Crystal; Case; Functional; Remark; Barrier to hop into a neighbouring Cu vacancy [eV]
substitutional Na on the Cu site in amorphous Cu50Ta50; mean across local environments, one per site; PBEsol on r²SCAN geometries; "not checked against measurements; a learned potential made the glass; only 1 site gave a value; sites were chosen for an easy hop of the host's atom"; 0.46